r2SCAN run on amorphous In-Ga-Zn oxide (In:Ga:Zn = 2:1:2), H atom (neighbours Zn at 1.65 Å (which has 3 O), Ga at 2.03 Å (4 O), Zn at 2.05 Å (4 O); nearest O at 2.44 and 2.71 Å) at interstitial H (charge -1; as H on metal; nearest metals Zn at 1.7 Å, Ga at 2.0 Å, Zn at 2.0 Å, Ga at 3.1 Å and Zn at 3.2 Å) (remark: such values missed their lab check, which had only other elements; a learned potential made the glass; usually not the lowest form at this charge) finished: ²H quadrupolar coupling constant (C_Q) = 0.053 MHz, asymmetry parameter η of the electric field gradient tensor = 0.31
LAK on r2SCAN geometries run on amorphous In-Ga oxide (In:Ga = 1:5), H atom (of a hydroxyl; nearest O at 0.969 and 2.04 Å; its O has Ga at 1.87 Å (which has 4 O), Ga at 2.29 Å (5 O)) at interstitial H (charge -1; as a hydroxyl; nearest metals Ga at 2.4 Å, Ga at 2.6 Å, Ga at 2.7 Å, Ga at 2.7 Å and Ga at 2.8 Å) (remark: such values missed their lab check, which had only other elements; a learned potential made the glass; metals trap two of the electrons, and in HSE06 such forms are almost never as stable as charge +1) finished: ²H quadrupolar coupling constant (C_Q) = 0.285 MHz, asymmetry parameter η of the electric field gradient tensor = 0.06
r2SCAN run on amorphous Ga-Zn oxide (Ga:Zn = 1:5), H atom (of a hydroxyl; nearest O at 0.969 and 2.10 Å; its O has Zn at 2.07 Å (which has 5 O), Zn at 2.07 Å (5 O), Zn at 2.11 Å (4 O)) at interstitial H (charge -1; as a hydroxyl; nearest metals Zn at 2.4 Å, Zn at 2.5 Å, Zn at 2.6 Å, Zn at 2.6 Å and Zn at 2.8 Å) (remark: such values missed their lab check, which had only other elements; a learned potential made the glass; it may ionize in a larger cell; metals trap two of the electrons, and in HSE06 such forms are almost never as stable as charge +1; includes a lasting rearrangement of the glass) finished: ²H quadrupolar coupling constant (C_Q) = 0.287 MHz, asymmetry parameter η of the electric field gradient tensor = 0.05
LAK on r2SCAN geometries run on amorphous In-Ga-O with In:Ga = 3:1, H atom (neighbours In at 1.85 Å (which has 4 O), In at 2.27 Å (5 O), In at 2.28 Å (5 O); nearest O at 2.65 and 2.78 Å) at an O vacancy holding one H (charge +1; as H on metal; the missing O was bonded to 4 In; nearest metals In at 1.9 Å, In at 2.3 Å, In at 2.6 Å, In at 2.8 Å and In at 3.3 Å) (remark: such values missed their lab check, which had only other elements; a learned potential made the glass) finished: ²H quadrupolar coupling constant (C_Q) = 0.036 MHz, asymmetry parameter η of the electric field gradient tensor = 0.32
LAK on r2SCAN geometries run on amorphous InGaZnO_x (In/Ga/Zn molar ratio 2/3/1), H atom (of a hydroxyl; nearest O at 0.980 and 2.02 Å; its O has Ga at 1.85 Å (which has 4 O), Zn at 2.11 Å (5 O)) at interstitial H (charge -1; as a hydroxyl; nearest metals Ga at 2.3 Å, Zn at 2.5 Å, Zn at 2.8 Å, Ga at 2.9 Å and In at 2.9 Å) (remark: such values missed their lab check, which had only other elements; a learned potential made the glass; it may ionize in a larger cell; metals trap two of the electrons, and in HSE06 such forms are almost never as stable as charge +1) finished: ²H quadrupolar coupling constant (C_Q) = 0.252 MHz, asymmetry parameter η of the electric field gradient tensor = 0.05
LAK on r2SCAN geometries run on amorphous InGaZnO_x (In/Ga/Zn molar ratio 1/2/1), H atom (neighbours Ga at 1.61 Å (which has 3 O), Zn at 1.78 Å (3 O); nearest O at 2.45 and 2.56 Å; H at 2.23 Å) at an O vacancy holding two H (charge 0; as two H on metals; the missing O was bonded to 2 Ga and 1 Zn; nearest metals Zn at 1.7 Å, Ga at 1.9 Å, Ga at 2.1 Å, Ga at 3.1 Å and Zn at 3.3 Å) (remark: such values missed their lab check, which had only other elements; a learned potential made the glass) finished: ²H quadrupolar coupling constant (C_Q) = 0.082 MHz, asymmetry parameter η of the electric field gradient tensor = 0.24
r2SCAN run on amorphous Ga2O3, H atom (neighbours Ga at 1.54 Å (which has 3 O); nearest O at 2.34 and 2.72 Å) at an O vacancy with one H 3.0 Å away (charge -1; as H on metal; the missing O was bonded to 3 Ga; the metals nearest to the vacant site are Ga at 1.5 Å, Ga at 1.8 Å, Ga at 2.3 Å, Ga at 3.2 Å and Ga at 3.5 Å) (remark: such values missed their lab check, which had only other elements; a learned potential made the glass; metals trap two of the electrons) finished: ²H quadrupolar coupling constant (C_Q) = 0.078 MHz, asymmetry parameter η of the electric field gradient tensor = 0.05
LAK on r2SCAN geometries run on amorphous InGaZnO_x (In/Ga/Zn molar ratio 3/1/1), H atom (neighbours In at 1.85 Å (which has 5 O), In at 2.03 Å (5 O); nearest O at 2.44 and 2.55 Å) at interstitial H (charge -1; as H on metal; nearest metals In at 1.8 Å, In at 2.0 Å, Ga at 3.2 Å, Zn at 3.3 Å and Ga at 3.5 Å) (remark: such values missed their lab check, which had only other elements; a learned potential made the glass; usually not the lowest form at this charge) finished: ²H quadrupolar coupling constant (C_Q) = 0.044 MHz, asymmetry parameter η of the electric field gradient tensor = 0.55